Relaxed structures from a DFT study of Ga on B's site beside an adatom of H in free-standing monolayer h-BN

They can include metastable forms and reference structures, such as a clean host or a free molecule. Learned potentials proposed many of the starting structures, and made any amorphous part.

A slab (B80GaHN81, charge -1), relaxed in rev-vdW-DF2:
163
Lattice="22.5838 0 0 -11.2919 19.5581 0 0 0 16" pbc="T T F"
H 0 0 6.123
Ga 0 0 7.691
N 0 1.662 8.596
N -9.853 18.727 8.596
N 9.853 18.727 8.596
N 2.519 1.454 9.001
N 20.065 1.454 9.002
B -1.247 2.223 8.962
B 1.247 2.223 8.962
N 11.292 16.65 9.002
B -9.99 17.367 8.962
B 9.99 17.367 8.962
B -8.743 19.527 8.961
B 8.743 19.527 8.962
B 3.747 2.163 9.278
B 18.837 2.163 9.279
N -1.264 3.645 9.338
N 1.264 3.645 9.338
B 11.292 15.232 9.279
N -8.767 16.641 9.338
N 8.767 16.641 9.338
N -7.503 18.83 9.338
N 7.503 18.83 9.338
N 5.017 1.449 9.421
N 17.567 1.449 9.421
N 3.763 3.62 9.421
N 18.821 3.62 9.422
B 0 4.349 9.426
N 10.038 14.489 9.422
N 12.546 14.489 9.422
B -7.525 17.384 9.426
B 7.526 17.384 9.426
B 6.262 2.169 9.54
B 16.322 2.169 9.541
B -2.507 4.349 9.467
B 2.507 4.349 9.466
B 5.009 4.339 9.54
B 17.574 4.339 9.541
B 10.039 13.051 9.541
B 12.545 13.051 9.541
B -8.779 15.212 9.466
B 8.779 15.212 9.466
B -6.272 19.555 9.465
B 6.272 19.555 9.466
N 7.524 1.448 9.632
N 15.06 1.448 9.633
N 6.271 3.621 9.563
N 16.312 3.621 9.564
B 7.522 4.343 9.63
B 15.062 4.343 9.63
N -2.511 5.798 9.622
N 0 5.798 9.611
N 2.511 5.798 9.621
N 5.016 5.792 9.633
N 17.567 5.792 9.633
B 11.292 10.872 9.63
N 8.784 12.318 9.633
N 11.292 12.317 9.564
N 13.8 12.318 9.633
N -7.526 14.485 9.621
N 7.526 14.485 9.621
N -6.271 16.659 9.61
N 6.271 16.659 9.611
N -5.015 18.833 9.62
N 5.015 18.833 9.621
B 7.524 -0.001 9.668
B 10.036 0 9.75
B 15.059 -0.001 9.669
N 10.036 1.449 9.717
N 12.548 1.449 9.717
B 8.777 2.171 9.672
B 11.292 2.172 9.711
B 13.807 2.171 9.672
N 8.781 3.621 9.66
N 11.292 3.621 9.692
N 13.803 3.621 9.661
B 10.035 4.345 9.68
B 12.549 4.345 9.68
N 7.526 5.794 9.661
N 10.037 5.795 9.681
N 12.547 5.795 9.681
N 15.057 5.794 9.661
B -3.761 6.517 9.669
B -1.253 6.515 9.67
B 1.254 6.515 9.669
B 3.761 6.517 9.669
B 6.269 6.516 9.672
B 8.78 6.518 9.68
B 11.292 6.519 9.683
B 13.804 6.518 9.68
B 16.315 6.516 9.673
N -3.764 7.968 9.746
N 3.764 7.968 9.745
N 6.272 7.967 9.717
N 8.782 7.968 9.692
N 11.292 7.969 9.681
N 13.802 7.968 9.693
N 16.311 7.967 9.718
B 7.527 8.693 9.711
B 10.037 8.695 9.68
B 12.547 8.695 9.68
B 15.057 8.693 9.711
N 7.529 10.143 9.717
N 10.037 10.143 9.661
N 12.546 10.143 9.661
N 15.055 10.143 9.718
B 8.784 10.872 9.672
B 13.8 10.872 9.673
N -6.274 12.314 9.745
N 6.274 12.314 9.745
B -7.529 13.042 9.669
B 7.529 13.042 9.669
B -6.276 15.215 9.669
B 6.276 15.215 9.669
B -5.023 17.386 9.668
B 5.023 17.386 9.669
N -2.509 18.834 9.744
N 2.51 18.834 9.745
B 12.548 0 9.75
N -1.255 7.967 9.765
N 1.255 7.967 9.765
B -5.017 8.691 9.751
B -2.508 8.69 9.784
B 0 8.689 9.796
B 2.509 8.69 9.783
B 5.017 8.691 9.75
N -5.019 10.141 9.783
N -2.51 10.141 9.83
N 0 10.14 9.847
N 2.51 10.141 9.83
N 5.019 10.141 9.782
B -6.274 10.867 9.751
B -3.764 10.865 9.817
B 3.764 10.865 9.817
B 6.274 10.867 9.751
N -3.765 12.314 9.83
N 3.765 12.314 9.83
B -5.021 13.041 9.783
B 5.021 13.041 9.783
N -5.019 14.488 9.764
N -2.51 14.488 9.847
N 2.51 14.488 9.847
N 5.019 14.488 9.765
B -3.767 15.214 9.795
B 3.767 15.214 9.795
N -3.765 16.661 9.764
N -1.255 16.661 9.83
N 1.255 16.661 9.83
N 3.765 16.661 9.764
B -2.512 17.386 9.783
B 0 17.386 9.817
B 2.512 17.386 9.783
N 0 18.834 9.782
B -1.255 10.864 9.854
B 1.255 10.864 9.854
N -1.255 12.314 9.873
N 1.255 12.314 9.873
B -2.511 13.039 9.854
B 0 13.039 9.877
B 2.511 13.039 9.854
N 0 14.488 9.873
B -1.256 15.213 9.853
B 1.256 15.213 9.854
